{"formula": "ferroelectric Pca21-phase HfO2 with uncompensated V_O (3.12% of O sites)", "case": "(111) layer strained 0% along both in-plane axes, Hf32O62 cell, single ferroelectric domain, long axis labeled 1, polarized along axis 3 relative to the fluorite structure", "xc": "r2SCAN+rVV10", "remark": "not checked against measurements", "piezoelectric coefficient e33 [C/m2]": -1.65, "piezoelectric coefficient e31 [C/m2]": -1.41, "piezoelectric coefficient e32 [C/m2]": -1.41, "piezoelectric coefficient e15 [C/m2]": -0.19, "piezoelectric coefficient e24 [C/m2]": 0.65}
{"formula": "In-substituted wurtzite GaN (8.33% cation-site substitution)", "case": "(0001)-oriented film at +3% biaxial strain, single Ga44In4N48 special quasirandom structure, monodomain", "xc": "DFT-LDA", "remark": "not checked against measurements", "piezoelectric coefficient e33 [C/m2]": 1.22, "piezoelectric coefficient e31 [C/m2]": -0.20, "piezoelectric coefficient e15 [C/m2]": -0.18, "e31,f [C/m2]": -0.53}
{"formula": "wurtzite AlN doped with Zr (6.25% of cation sites), charge-compensated by cation vacancies (2.08% of cation sites)", "case": "zero external stress, random alloy modelled by one Al44Zr3N48 SQS, no domain walls", "xc": "DFT-LDA", "remark": "not checked against measurements", "piezoelectric coefficient e33 [C/m2]": 2.24, "piezoelectric coefficient e31 [C/m2]": -0.68, "piezoelectric coefficient e15 [C/m2]": -0.32, "e31,f [C/m2]": -1.54}
{"formula": "wurtzite GaN alloyed with Sc at 16.7% of cation sites, with Sc filling contiguous (0001) planes in turn", "case": "Ga40Sc8N48 periodic cell, no epitaxial constraint, relaxed lattice, free of domain walls", "xc": "DFT-LDA", "remark": "not checked against measurements", "piezoelectric coefficient e33 [C/m2]": 0.88, "piezoelectric coefficient e31 [C/m2]": -0.41, "piezoelectric coefficient e15 [C/m2]": -0.36, "e31,f [C/m2]": -0.71}
{"formula": "Gd,Ti-codoped polar orthorhombic (Pca2_1) HfO2 with Gd on 6.25% and Ti on 3.12% of the cation sites and compensating vacancies on 1.56% of the O sites", "case": "stress-free, one Hf29Gd2TiO63 SQS, monodomain, 1 = long axis, 3 = polarization direction with fluorite as the nonpolar reference", "xc": "r2SCAN meta-GGA", "remark": "not checked against measurements", "piezoelectric coefficient e33 [C/m2]": -1.20, "piezoelectric coefficient e31 [C/m2]": -2.01, "piezoelectric coefficient e32 [C/m2]": -1.44, "piezoelectric coefficient e15 [C/m2]": -0.26, "piezoelectric coefficient e24 [C/m2]": 0.66}
{"formula": "polar orthorhombic (Pca21) ZrO2 with Y on 12.5% of the cation sites and Ta on 12.5% of the cation sites", "case": "stress-free, one Zr24Y4Ta4O64 SQS, monodomain, 1 = long axis, 3 = polarization direction with fluorite as the nonpolar reference", "xc": "DFT (PBEsol)", "remark": "not checked against measurements", "piezoelectric coefficient e33 [C/m2]": -1.69, "piezoelectric coefficient e31 [C/m2]": -1.81, "piezoelectric coefficient e32 [C/m2]": -1.75, "piezoelectric coefficient e15 [C/m2]": -0.28, "piezoelectric coefficient e24 [C/m2]": 0.80}
{"formula": "Pca2₁ HfO2 with 3.12% Mg on cation sites, compensated by vacancies on 1.56% of O sites", "case": "film orientation (001), biaxial strain -2%, alloy model: one Hf31MgO63 SQS, domain state: single, tensor axes: 1 = long axis, 3 = P direction from the fluorite reference", "xc": "r2SCAN+rVV10", "remark": "not checked against measurements", "piezoelectric coefficient e33 [C/m2]": -0.64, "piezoelectric coefficient e31 [C/m2]": -0.70, "piezoelectric coefficient e32 [C/m2]": -1.43, "piezoelectric coefficient e15 [C/m2]": -0.02, "piezoelectric coefficient e24 [C/m2]": 0.76}
{"formula": "Pca2₁ ZrO2 with 3.12% Be on cation sites, compensated by vacancies on 1.56% of O sites", "case": "film orientation (001), biaxial strain +2%, alloy model: one Zr31BeO63 SQS, domain state: single, tensor axes: 1 = long axis, 3 = P direction from the fluorite reference", "xc": "r2SCAN+rVV10", "remark": "not checked against measurements", "piezoelectric coefficient e33 [C/m2]": -3.34, "piezoelectric coefficient e31 [C/m2]": -2.89, "piezoelectric coefficient e32 [C/m2]": -2.84, "piezoelectric coefficient e15 [C/m2]": 0.05, "piezoelectric coefficient e24 [C/m2]": 0.62}
{"formula": "Pca2₁ HfO2 with 6.25% Nd on cation sites, compensated by vacancies on 1.56% of O sites", "case": "film orientation (001), biaxial strain -2%, alloy model: one Hf30Nd2O63 SQS, domain state: single, tensor axes: 1 = long axis, 3 = P direction from the fluorite reference", "xc": "r2SCAN+rVV10", "remark": "not checked against measurements", "piezoelectric coefficient e33 [C/m2]": -1.01, "piezoelectric coefficient e31 [C/m2]": -0.95, "piezoelectric coefficient e32 [C/m2]": -1.67, "piezoelectric coefficient e15 [C/m2]": -0.04, "piezoelectric coefficient e24 [C/m2]": 0.75}
{"formula": "Pca2₁ ZrO2 with 9.38% Pb on cation sites, compensated by vacancies on 4.69% of O sites", "case": "stress-free, one Zr29Pb3O61 SQS, monodomain, 1 = long axis, 3 = polarization direction with fluorite as the nonpolar reference", "xc": "DFT (PBEsol)", "remark": "not checked against measurements", "piezoelectric coefficient e33 [C/m2]": -1.84, "piezoelectric coefficient e31 [C/m2]": -1.64, "piezoelectric coefficient e32 [C/m2]": -2.69, "piezoelectric coefficient e15 [C/m2]": -0.27, "piezoelectric coefficient e24 [C/m2]": 0.66}
{"formula": "wurtzite GaN with Zn on 16.7% of the cation sites and Ti on 16.7% of the cation sites", "case": "(0001) film at 0% biaxial strain, one quasi-random Ga32Zn8Ti8N48 cell, single domain", "xc": "r2SCAN+rVV10", "remark": "not checked against measurements", "piezoelectric coefficient e33 [C/m2]": 0.97, "piezoelectric coefficient e31 [C/m2]": -0.42, "piezoelectric coefficient e15 [C/m2]": -0.23, "e31,f [C/m2]": -0.76}
{"formula": "wurtzite-structure AlN containing 12.5 at.% lithium and 25 at.% hafnium relative to total cations", "case": "zero external stress, random alloy modelled by one Al30Hf12Li6N48 SQS, no domain walls", "xc": "r2SCAN meta-GGA", "remark": "not checked against measurements", "piezoelectric coefficient e33 [C/m2]": 3.28, "piezoelectric coefficient e31 [C/m2]": -0.78, "piezoelectric coefficient e15 [C/m2]": -0.18, "e31,f [C/m2]": -3.21}
{"formula": "wurtzite-structure AlN containing 16.7 at.% magnesium and 16.7 at.% zirconium relative to total cations", "case": "(0001)-oriented film at -2% biaxial strain, single Al32Mg8Zr8N48 special quasirandom structure, monodomain", "xc": "DFT-LDA", "remark": "not checked against measurements", "piezoelectric coefficient e33 [C/m2]": 1.99, "piezoelectric coefficient e31 [C/m2]": -0.78, "piezoelectric coefficient e15 [C/m2]": -0.52, "e31,f [C/m2]": -1.73}
{"formula": "Pca2₁ ZrO2 with 3.12% Ca on cation sites, compensated by vacancies on 1.56% of O sites", "case": "film orientation (001), biaxial strain 0%, alloy model: one Zr31CaO63 SQS, domain state: single, tensor axes: 1 = long axis, 3 = P direction from the fluorite reference", "xc": "DFT-LDA", "remark": "not checked against measurements", "piezoelectric coefficient e33 [C/m2]": -1.62, "piezoelectric coefficient e31 [C/m2]": -0.83, "piezoelectric coefficient e32 [C/m2]": -1.68, "piezoelectric coefficient e15 [C/m2]": -0.12, "piezoelectric coefficient e24 [C/m2]": 0.75}
{"formula": "polar orthorhombic (space group No. 29) HfO2 with Al on 6.25% of cation sites, compensating V_O on 1.56% and uncompensated V_O on 3.12% of O sites", "case": "stress-free, one Hf30Al2O61 SQS, monodomain, 1 = long axis, 3 = polarization direction with fluorite as the nonpolar reference", "xc": "DFT (PBEsol)", "remark": "not checked against measurements", "piezoelectric coefficient e33 [C/m2]": -1.13, "piezoelectric coefficient e31 [C/m2]": -1.08, "piezoelectric coefficient e32 [C/m2]": -1.07, "piezoelectric coefficient e15 [C/m2]": -0.15, "piezoelectric coefficient e24 [C/m2]": 0.86}
{"formula": "Sc-substituted wurtzite AlN (12.5% cation-site substitution)", "case": "zero external stress, random alloy modelled by one Al42Sc6N48 SQS, no domain walls", "xc": "r2SCAN+rVV10", "piezoelectric coefficient e33 [C/m2]": 1.84, "piezoelectric coefficient e31 [C/m2]": -0.66, "piezoelectric coefficient e15 [C/m2]": -0.30, "e31,f [C/m2]": -1.39}